Calculated properties

According to HSE06 ΔSCF on r2SCAN+rVV10 geometries, an Al atom (in C4H10AlO3; bonded to 2 C and O, and to 2 O of the surface) of the adsorbed product of the step O-AlEt2* + O3 → O-AlEt(CH2CH2-OOOH)* (earlier: AlEt3 monomer binds at O-H and loses Et as C2H6) on hydroxyl-terminated α-Al₂O₃(0001) at a bridging OH coverage of 15.3 nm⁻² (coverage 0.73 per nm²) (remark: its lab check passed, but had no case like this; its calibration, in a metal, may not carry over; the product may have lower forms) has an Al 2p3/2 core-level binding energy (CLBE, from the surface's pre-adsorption vacuum level, aligned to one measured peak) of 77.16 eV. At the r2SCAN ΔSCF on r2SCAN+rVV10 geometries level, a surface Al atom (bonded to 6 Al, and to 2 O of the adsorbate; 0.2 Å above the adsorbate-free surface's top heavy atom) beside reacted RuO4 (split into O3Ru (on Al) and O (on Al)) on clean Al(111) surface (coverage 0.91 per nm²) (remark: its lab check passed, but had no case like this; other products may be lower) shows an Al 2p3/2 core-level binding energy (CLBE, Fermi-level reference, aligned to one measured peak) of 73.51 eV, a ΔBE(Al 2p3/2) vs. the substrate peak of 0.86 eV, an initial-state term of ΔEB(Al 2p3/2) relative to the substrate line of 0.46 eV and an Al 2p3/2 final-state shift vs. the substrate line of 0.40 eV. At the PBEsol ΔSCF on r2SCAN+rVV10 geometries level, a surface Al atom (bonded to F and 3 N; 1.7 Å below the adsorbate-free surface's top heavy atom; one of 3 alike) beside intact adsorbed acetylacetone (enol) on AlN(0001), with three F for every four top Al atoms (coverage 1.00 per nm²) (remark: its lab check passed, but had no case like this; the slab has an unscreened polarization field; the slab's own field lowers the top's lines by roughly 0.55 eV against the substrate's; its calibration, in a metal, may not carry over; a bond of the surface opens) shows an Al 2p3/2 core-level binding energy (CLBE, from the surface's pre-adsorption vacuum level, aligned to one measured peak) of 79.48 eV. At the PBEsol ΔSCF on r2SCAN+rVV10 geometries level, an Al atom (in C4H10AlO; bonded to O and C, and to 2 O of the surface) of the adsorbed product of the step AlMe2(OiPr) → AlMe(OiPr)* + Me* on clean wurtzite ZnO(101̄0) (coverage 0.75 per nm²) (remark: its lab check passed, but had no case like this; its calibration, in a metal, may not carry over; the product may have lower forms) shows an Al 2p3/2 core-level binding energy (CLBE, from the surface's pre-adsorption vacuum level, aligned to one measured peak) of 78.78 eV.